Crystal; Case; Theory; Remark; Result
amorphous InGaZnO4 of low density (5.53 g/cm³); "O atom (bonded to 2 In and 1 Ga; 3.55 Å from the defect) at interstitial H (charge +1; as a hydroxyl; nearest metals Ga at 2.5 Å, In at 2.7 Å, In at 2.7 Å, In at 2.8 Å and Zn at 3.1 Å)"; HSE06 on r2SCAN geometries; "such values missed their lab check; a learned potential made the glass"; NQCC C_Q for ¹⁷O 4.87 MHz
amorphous In-Ga-Zn oxide (In:Ga:Zn = 10:1:1); O atom (bonded to 3 In and 1 Zn at 2.06 to 2.36 Å), defect-free, quenched sample 3; DFT (r2SCAN); "such values missed their lab check; a learned potential made the glass"; "NQCC C_Q for ¹⁷O -2.39 MHz; asymmetry ηQ of the quadrupole coupling tensor 0.65"
amorphous indium gallium zinc oxide with an atomic ratio of In:Ga:Zn = 2:3:1; "O atom (bonded to 3 In and 1 Ga; 3.01 Å from the defect) at an O vacancy holding two H (charge +2; as one H on metal and a hydroxyl; the missing O was bonded to 1 In and 2 Ga; nearest metals Ga at 2.0 Å, In at 2.0 Å, Ga at 2.5 Å, Zn at 3.5 Å and Ga at 3.5 Å)"; DFT (r2SCAN); "such values missed their lab check; a learned potential made the glass"; "NQCC C_Q for ¹⁷O 2.11 MHz; asymmetry ηQ of the quadrupole coupling tensor 0.75"
amorphous indium gallium zinc oxide with an atomic ratio of In:Ga:Zn = 1:1:2; "O atom (bonded to 1 In and 3 Zn; 3.20 Å from the defect) at interstitial H (charge -1; as a hydroxyl; nearest metals Zn at 2.3 Å, Zn at 2.3 Å, Ga at 2.5 Å, Ga at 2.8 Å and In at 3.0 Å)"; LAK on r2SCAN geometries; "such values missed their lab check; a learned potential made the glass; metals trap two of the electrons, and in HSE06 such forms are almost never as stable as charge +1"; NQCC C_Q for ¹⁷O -1.61 MHz
amorphous In-Ga-Zn oxide (In:Ga:Zn = 1:2:1); "O atom (bonded to 1 In and 2 Ga; 3.64 Å from the defect) at interstitial H (charge -1; as a hydroxyl; nearest metals Ga at 2.4 Å, In at 2.5 Å, Ga at 2.8 Å, Ga at 2.9 Å and In at 3.0 Å)"; LAK on r2SCAN geometries; "such values missed their lab check; a learned potential made the glass; it may ionize in a larger cell; metals trap two of the electrons, and in HSE06 such forms are almost never as stable as charge +1; includes a lasting rearrangement of the glass"; NQCC C_Q for ¹⁷O 4.54 MHz